PbNi2O4 (Fd-3m, #227) by HSE06 => G_Hill 50.63 GPa, Young's modulus E in the Hill approximation 138.1 GPa, elastic constant C11 203.3 GPa, elastic constant C12 151.9 GPa, elastic constant C44 79.48 GPa, maximum site-projected spin moment 1.734 μB
GaAsSiTe (P3m1, #156) by SevenNet-l3i5+D3(BJ) (machine-learned potential) => G_Hill 18.43 GPa, Young's modulus E in the Hill approximation 48.39 GPa, elastic constant C11 85.53 GPa, elastic constant C12 40.84 GPa, elastic constant C13 26.13 GPa, elastic constant C33 50.34 GPa
AlPTe3Se (P1) by SevenNet-l3i5 (machine-learned potential) => G_Hill 7.23 GPa, Young's modulus E in the Hill approximation 18.49 GPa, ν_VRH 0.278, polycrystalline longitudinal elastic wave velocity v_l 2.280 km/s, aggregate shear-wave velocity V_S 1.264 km/s, elastic Debye temperature θ_D 132.4 K
CaCN2 (R-3m, #166) by PBEsol (remark: doubtful: it relaxed to a cell whose proportions differ from the given one's by over 8%) => G_Hill 19.26 GPa, Young's modulus E in the Hill approximation 53.20 GPa, ω_max(Γ) of the simulation cell 2074 1/cm, ν_VRH 0.381
half-Heusler IrTiAs by MACE-MPA-0 (machine-learned potential) => G_Hill 42.71 GPa, Young's modulus E in the Hill approximation 119.4 GPa, elastic constant C11 256.4 GPa, elastic constant C12 165.0 GPa, elastic constant C44 40.82 GPa, ν_VRH 0.398
ThCaIBr5 (P1, #1) by HSE06+D3(BJ) => G_Hill 9.65 GPa, Young's modulus E in the Hill approximation 24.61 GPa, ω_max(Γ) of the simulation cell 222.1 1/cm, ΔE_mix vs. C2/m CaThI6 and C2/m CaThBr6 1.848 meV per atom, ν_VRH 0.275
GaTi3C2 (P63/mmc, #194) by PET-MAD-S 1.6 (machine-learned potential) => G_Hill 114.2 GPa, Young's modulus E in the Hill approximation 275.5 GPa, elastic constant C11 311.9 GPa, elastic constant C12 84.73 GPa, elastic constant C13 85.81 GPa, elastic constant C33 273.0 GPa
IrMoGeSi (Cmmm, #65) by SevenNet-l3i5 (machine-learned potential) => G_Hill 47.88 GPa, Young's modulus E in the Hill approximation 134.2 GPa, ν_VRH 0.401, polycrystalline longitudinal elastic wave velocity v_l 5.104 km/s, aggregate shear-wave velocity V_S 2.072 km/s, elastic Debye temperature θ_D 286.6 K